DFT results

Ga3Al3As5Sb [Pm], neutral point defect V_Al (site 2 of 3), 24-atom cell, from the pure elements; r2SCAN+rVV10 (remark: doubtful); formation enthalpy 2.76 eV
SrAu6Ga4 [P-6m2], neutral point defect V_Au (4-fold site), 33-atom cell, from the pure elements; GGA-PBEsol; formation enthalpy 0.87 eV
LiLuTe2 [P-3m1], neutral point defect V_Te, 36-atom cell, from the pure elements; PBEsol+D3(BJ) (remark: doubtful: it includes the strain energy of another functional's geometry); formation enthalpy 4.49 eV
ordered Hg0.125Zn0.875S [Cm], neutral point defect Cu_i, 32-atom cell, from the pure elements; r2SCAN+D4+SOC (remark: doubtful: it includes the strain energy of another functional's geometry); formation enthalpy 2.29 eV
ordered Sc0.875Al0.125N [Pmmm], neutral point defect V_N (site 4 of 4), 32-atom cell, from the pure elements; r2SCAN meta-GGA; formation enthalpy 3.79 eV
ZnGaAlSe3Te [P1], neutral point defect V_Se (site 1 of 3), 35-atom cell, from the pure elements; rMS-RPBEl (remark: doubtful: it includes the strain energy of another functional's geometry); formation enthalpy 2.54 eV
Zr3TiSeTe7 [P3m1], neutral point defect V_Te (site 4 of 7), 36-atom cell, from the pure elements; MS-PBEl (remark: doubtful: it includes the strain energy of another functional's geometry); formation enthalpy 2.25 eV
Zr5TaSb2 [C2/c], neutral point defect Sb_Ta, 32-atom cell, from the pure elements; HSE06 hybrid DFT (remark: doubtful: it includes the strain energy of another functional's geometry); formation enthalpy -2.21 eV
Ca2Pt3PdGe4 [P-4m2], neutral point defect Pd_Pt (4-fold site), 30-atom cell, from the pure elements; rev-vdW-DF2; formation enthalpy 0.12 eV
La2Ir4ZnGe3 [P-4m2], neutral point defect N_i, 30-atom cell, from the pure elements; DFT-LDA (remark: doubtful: it includes the strain energy of another functional's geometry); formation enthalpy 0.10 eV
Ge2Si9C [Cm], neutral Si-on-Ge antisite (site 1 of 2), 48-atom cell, from the pure elements; DFT-LDA (remark: doubtful: it includes the strain energy of another functional's geometry); formation enthalpy -0.12 eV
SiTe2 [C2/c], neutral point defect Li_i, 36-atom cell, Te-rich; DFT-LDA (remark: doubtful: it includes the strain energy of another functional's geometry); formation enthalpy -1.50 eV
RhCo3Al4 [P4/mmm], neutral point defect Al_Rh, 32-atom cell, from the pure elements; SOGGA11 (remark: doubtful: it includes the strain energy of another functional's geometry); formation enthalpy 2.93 eV
Pt3Ag5 [P4/mmm], neutral point defect V_Ag (site 1 of 3), 32-atom cell, Pt-rich; r2SCAN+D3(BJ)-ATM; formation enthalpy 0.82 eV
ordered Ga0.125Al0.875As [Amm2], neutral point defect V_As (site 3 of 5), 64-atom cell, from the pure elements; DFT-LDA (remark: doubtful: it includes the strain energy of another functional's geometry); formation enthalpy 4.26 eV
Y5Ga2Sn [Fmmm], neutral point defect V_Ga, 32-atom cell, from the pure elements; GGA-PBEsol (remark: doubtful: it relaxed to a cell whose proportions differ from the given one's by over 8%); formation enthalpy 2.48 eV